At the DFT-r2SCAN level, CaRhGa (space group P4/nmm) shows a bulk modulus of 57 GPa. At the DFT-HSE06 level, CaWO4 (space group P2/c) shows a computed band gap of 4.86 eV. At the DFT-HSE06 level, Cu2NaPSe3S (space group Cm) shows a computed band gap of 2.23 eV. According to DFT-PBEsol, Be3CdSe2Te2 (space group R3m) has a computed band gap of 1.56 eV. At the optB88-vdW level, Ba3MgO (space group Pm-3m) shows a volume of 34.2 Å³/atom. At the MACE-MPA-0 (machine-learned potential) level, Na6OSI2 (space group Fm-3m) shows a lowest optical phonon at the zone centre (negative if imaginary) of 32.95 cm⁻¹. According to DFT-PBEsol, Pt4CuAl3 (space group P4/mmm) has a bulk modulus of 206 GPa. According to DFT-r2SCAN, CaMoO4 (space group P2/c) has a static permittivity of 12.0. Measurements on CaMoO4 (I41/a) find a static permittivity of 9.5 (ceramic, microwave, sintered with Y2O3-Li2O aid at 775 C). At the DFT-PBEsol level, Ba3Al2MoO9 (space group P-3m1) shows a mean electron mass of 1.22 m_e. At the GW (G0W0 from HSE06) level, AgK3Cl4 (space group Cmmm) shows a computed smallest direct gap of 6.082 eV. At the DFT (LDA) level, RbCs2Bi (space group Fm-3m) (remark: without LO-TO splitting) shows a top optical phonon of 69 cm-1. According to rVV10, SrAu2PdGe (space group Imm2) has a volume of 22.2 Å³/atom. According to DSH, ordered Na2AgBr2.5Cl0.5 (space group Cmmm) has a computed band gap of 4.99 eV. According to DFT-r2SCAN, CdZn2Ge3As6 (space group C2) has a volume of 23.5 Å³/atom. At the DFT-HSE06 level, Pt3Hf5 (space group P-4m2) (uniaxially strained by +3% along [001]) shows a density of states within about 0.2 eV of the Fermi level of 0.537 states/eV per atom, an energy relative to the unstrained cell of 14.31 meV/atom and a uniaxial stress, positive in tension of 7.864 GPa. At the DFT-r2SCAN level, Fr4Na4Te3Se (space group I4mm) shows a static permittivity of 8.8.